Simulation summary

Calculations on Ca5MgSr2 (I4/mmm) with r²SCAN yield a Sr 4d partial density of states at the Fermi level per eV per Sr atom of 1.31 and a Ca 3d partial density of states at the Fermi level per eV per Ca atom of 0.91.
With r²SCAN, we obtain for B2 LaZn a La 5d partial density of states at the Fermi level per eV per La atom of 1.49, a La 4f partial density of states at the Fermi level per eV per La atom of 0.14 and a Zn 3d partial density of states at the Fermi level per eV per Zn atom of 0.019.
Calculations on Hf5IrMn4 (P4/mmm) with r²SCAN yield a Hf 5d partial density of states at the Fermi level per eV per Hf atom of 0.51, a Mn 3d partial density of states at the Fermi level per eV per Mn atom of 0.79 and an Ir 5d partial density of states at the Fermi level per eV per Ir atom of 0.29.
With r²SCAN, we obtain for Cu2Pd3Sc2 (C2/m) a Sc 3d partial density of states at the Fermi level per eV per Sc atom of 0.71, a Pd 4d partial density of states at the Fermi level per eV per Pd atom of 0.14 and a Cu 3d partial density of states at the Fermi level per eV per Cu atom of 0.079.
Calculations on Ru2SiZn (Cmcm) with r²SCAN yield a Ru 4d partial density of states at the Fermi level per eV per Ru atom of 1.42, a Zn 3d partial density of states at the Fermi level per eV per Zn atom of 0.058 and a Si 3p partial density of states at the Fermi level per eV per Si atom of 0.16.
With r2SCAN+U, we obtain for Tl2FeF6 (P-1) a Tl 6s partial density of states at the Fermi level per eV per Tl atom of 0.46, a Tl 6p partial density of states at the Fermi level per eV per Tl atom of 0.026, a Fe 3d partial density of states at the Fermi level per eV per Fe atom of 0.029 and a F 2p partial density of states at the Fermi level per eV per F atom of 0.072.
With r²SCAN, we obtain for Cu2Hf2Zn15 (R-3m) a Hf 5d partial density of states at the Fermi level per eV per Hf atom of 0.95, a Cu 3d partial density of states at the Fermi level per eV per Cu atom of 0.064 and a Zn 3d partial density of states at the Fermi level per eV per Zn atom of 0.007.
With r2SCAN+rVV10, we obtain for Cs2CuAmCl6 (Fm-3m) a Cu 3d partial density of states at the Fermi level per eV per Cu atom of 0.96, an Am 6d partial density of states at the Fermi level per eV per Am atom of 0.015, an Am 5f partial density of states at the Fermi level per eV per Am atom of 2.25 and a Cl 3p partial density of states at the Fermi level per eV per Cl atom of 0.10.
Calculations on Cu4O2P4Y3 (I4/mmm) with r²SCAN yield an Y 4d partial density of states at the Fermi level per eV per Y atom of 0.085, a Cu 3d partial density of states at the Fermi level per eV per Cu atom of 0.12, a P 3p partial density of states at the Fermi level per eV per P atom of 0.30 and an O 2p partial density of states at the Fermi level per eV per O atom of 0.026.
Calculations on Ag7Al2Zn2 (Imm2) with r²SCAN yield an Ag 4d partial density of states at the Fermi level per eV per Ag atom of 0.045, a Zn 3d partial density of states at the Fermi level per eV per Zn atom of 0.005 and an Al 3p partial density of states at the Fermi level per eV per Al atom of 0.51.
With r2SCAN+rVV10, we obtain for AlAs4Sn2Zn (I-42m) a Zn 3d partial density of states at the Fermi level per eV per Zn atom of 0.006, an Al 3p partial density of states at the Fermi level per eV per Al atom of 0.13, a Sn 5s partial density of states at the Fermi level per eV per Sn atom of 0.26, a Sn 5p partial density of states at the Fermi level per eV per Sn atom of 0.22, an As 4s partial density of states at the Fermi level per eV per As atom of 0.058 and an As 4p partial density of states at the Fermi level per eV per As atom of 0.23.
With r²SCAN, we obtain for TmIrGe (Pnma) a Tm 5d partial density of states at the Fermi level per eV per Tm atom of 0.31, an Ir 5d partial density of states at the Fermi level per eV per Ir atom of 0.28, a Ge 4s partial density of states at the Fermi level per eV per Ge atom of 0.025 and a Ge 4p partial density of states at the Fermi level per eV per Ge atom of 0.19.
With r²SCAN, we obtain for Au7Pd4Y (P-1) an Y 4d partial density of states at the Fermi level per eV per Y atom of 0.40, a Pd 4d partial density of states at the Fermi level per eV per Pd atom of 0.26 and an Au 5d partial density of states at the Fermi level per eV per Au atom of 0.089.
With r²SCAN, we obtain for Rh3Zr7 (P63mc) a Zr 4d partial density of states at the Fermi level per eV per Zr atom of 1.00 and a Rh 4d partial density of states at the Fermi level per eV per Rh atom of 0.28.
With r²SCAN, we obtain for Ge2Ru2Sr (I4/mmm) a Sr 4d partial density of states at the Fermi level per eV per Sr atom of 0.24, a Ru 4d partial density of states at the Fermi level per eV per Ru atom of 0.50, a Ge 4s partial density of states at the Fermi level per eV per Ge atom of 0.033 and a Ge 4p partial density of states at the Fermi level per eV per Ge atom of 0.20.
With r²SCAN, we obtain for Fe6Sn6Zr (P6/mmm) a Zr 4d partial density of states at the Fermi level per eV per Zr atom of 0.80, a Fe 3d partial density of states at the Fermi level per eV per Fe atom of 0.24, a Sn 5s partial density of states at the Fermi level per eV per Sn atom of 0.019 and a Sn 5p partial density of states at the Fermi level per eV per Sn atom of 0.080.